Sc2InGaN4 [Cm, #8] by GW (G0W0 from HSE06) => calculated band gap 2.7 eV
Ba [Im-3m], -3% biaxial strain in the (001) plane by DFT-LDA => electronic density of states near the Fermi level (within about 0.2 eV) 1.258 states/eV per atom, mean carrier speed at the Fermi energy 4.064 10⁵ m/s, strain energy 3.646 meV/atom, mean in-plane stress (negative in compression) -0.337 GPa
In4N2PAs [P3m1, #156] by r2SCAN-L => electronic density of states near the Fermi level (within about 0.2 eV) 0.099 states/eV per atom
MoCo3 [I4/mmm, #139] by DFT-LDA => magnetization M 0.3 μ_B/atom
Cd4SSeTe2 [Pmm2] by rVV10 => wavenumber of the lowest-lying optical phonon at the Brillouin zone centre (negative if imaginary) 30.06 1/cm
RbYIn2Br6 [R3, #146] by r2SCAN meta-GGA => volume per atom 40 A^3/atom
SrLaAgSSe2 [Cmcm, #63] by PET-OMAD-S (machine-learned potential) => volume per atom 25 A^3/atom
CaSnBr4 [C2/m, #12] by DFT-LDA (remark: without LO-TO splitting) => maximum zone-center phonon frequency (no LO-TO splitting) 225 1/cm